Simulation summary

compound & space group & system & functional & result \\
\hline
La8CoCu2 & C2/m, no. 12 & Ni dopant on a Cu site (NiCu), 1/6 substitution & r2SCAN meta-GGA & a-axis lattice constant 19.30 Å; cell parameter along the b axis 3.972 Å; length of lattice vector c 8.863 Å; ⟨d⟩ from the doped site to its 7 NNs 2.962 Å; ΔV/V (per-atom volumes) -0.511 % \\
PdTeSe & P21/m & (010) surface, 11.7 Å film & r2SCAN meta-GGA & near-Fermi-level density of states (DOS, window half-width ≈ 0.2 eV) 0.452 states/eV per atom \\
Co5MoSi4 & P4/mmm, no. 123 & - & BEEF-vdW & near-Fermi-level density of states (DOS, window half-width ≈ 0.4 eV) 0.636 states/eV per atom; spin polarization P close to the Fermi level -1.02 %; max. atomic spin moment ms 0.529 Bohr magnetons \\
ScGeTe & P4/nmm, no. 129 & - & PET-OMat-S (machine-learned potential) & atomic volume 22.2 Å3/atom \\
Ti5Ga2N3 & R-3m, no. 166 & Sn dopant on a Ti site (SnTi) (site 3 of 3), 20% Sn substitution & r2SCAN meta-GGA & near-Fermi-level density of states (DOS, window half-width ≈ 0.4 eV) 0.378 states/eV per atom \\
FeCoNi3 & Cmcm, no. 63 & - & SevenNet-l3i5 (machine-learned potential) & atomic volume 10.8 Å3/atom \\
KScTi2O6 & C2/c & (001) surface, 11.7 Å film & r2SCAN meta-GGA & electron affinity 2.27 eV \\
CdZn2S3 & Cc & (010) surface, 5.9 Å film & PBEsol+D3(BJ) & VBM depth below vacuum 5.89 eV \\
MgCuSb(10-10) slab & P6_3mc, no. 186 & 11.2 Å thin film & MS0 & near-Fermi-level density of states (DOS, window half-width ≈ 0.2 eV) 0.186 states/eV per atom \\
RbSbS2 & P-1, no. 2 & Cl dopant on a S site (ClS) (site 1 of 4), 1/16 substitution & HSE06 hybrid DFT & a-axis lattice constant 6.566 Å; cell parameter along the b axis 6.725 Å; length of lattice vector c 12.22 Å; mean shortest interatomic distance from the doping site 3.221 Å; ΔV/V (per-atom volumes) 1.370 % \\
magnesium boron nitride(110) slab & P4/mmm, no. 123 & 8.7 Å thin film & mTASK & calculated Eg (direct) 2.696 eV \\
A15 Ta3Sn & - & - & r2SCAN meta-GGA & near-Fermi-level density of states (DOS, window half-width ≈ 0.4 eV) 0.917 states/eV per atom \\